Calculations on C26H20N2O4Se4 (space group C2/c) with rVV10 (remark: without LO-TO splitting) yield a highest-frequency Γ mode without LO–TO splitting of 3122 1/cm. Calculations on Pb₅S₂SeTe₂ (space group C2/m, no. 12) with PET-OMat-S (machine-learned potential) yield an atomic volume of 31 Å3/atom. With DFT-r2SCAN, we obtain for TlIH₆ (space group R-3m, no. 166) an enthalpy of formation of 0.7 eV atom⁻¹. With PET-OMat-S (machine-learned potential), we obtain for NiRuTiSi₃ (space group R3m, no. 160) a B_0 of 160 GPa. With DFT-PBEsol, we obtain for Cd₆HgZn₃S₂Te₈ (space group P1, no. 1) a calculated electronic band gap of 0.4 eV. Calculations on ScNaTe₂ (space group P6₃/mmc, no. 194) with SevenNet-0 (machine-learned potential) yield an enthalpy of formation of -1.2 eV atom⁻¹. With DFT-PBEsol, we obtain for Re₂Ba₆N₆O (space group R-3, no. 148) (biaxially strained by -0.8% in the (0001) plane) a spin polarisation in the vicinity of the Fermi level of 0.06 %, a largest atomic spin magnetic moment of 0.029 μ_B, a strain energy of 1.286 meV/atom and an average in-plane stress (σ_xx + σ_yy)/2 (tensile > 0) of -1.237 GPa. With revTPSS, we obtain for Sn₂Cd₂MgS₅ (space group R-3m, no. 166) a calculated electronic band gap of 0.5 eV. Calculations on Al₅NbTi₆ (space group P2/m, no. 10) ([100]–[010] shear strain: +4.5%) with DFT-r2SCAN yield an electronic density of states near the Fermi level (within about 0.4 eV) of 0.776 states/eV per atom, a strain energy of 9.705 meV/atom and a shear stress of 4.214 GPa. With HSE06+BSE, we obtain for BiF₃ (bismuth(III) fluoride) (space group P6₃/mmc, no. 194) (under 7.5 GPa) a median optical transition energy of 7.362 eV. With DFT-PBEsol, we obtain for MgCu2ZnO4 (space group Pmm2) (Pmm2 order with 67% unlike pairs) an electronic density of states near the Fermi level (within about 0.4 eV) of 0.481 states/eV per atom and an energy measured from that of the Pmm2 ordering with an unlike-pair fraction of 100% of 35.22 meV/atom. Calculations on VMoCr₂N₄ (space group P-6m2, no. 187) (biaxially strained by -0.75% in the (0001) plane) with vdW-DF2 yield a calculated electronic band gap of 0.0 eV. With rVV10, we obtain for CH₃F₂NOS (space group P-1, no. 2) (under 0.5 GPa) (remark: without LO-TO splitting) a highest-frequency Γ mode without LO–TO splitting of 3073 1/cm. Calculations on CaLiBN₂ (space group I-4m2, no. 119) with DFT-PBEsol (remark: doubtful) yield a reciprocal of the direction-averaged inverse hole effective mass of 3.174 m₀. With SevenNet-0 (machine-learned potential), we obtain for In₂CdSiO₆ (space group R3, no. 146) (R3 configuration, 38% heteroatomic pairs) an atomic volume of 12 Å3/atom. Calculations on PdAu2 (space group C2/m) with DFT (LDA) yield a calculated electronic band gap of 0.0 eV.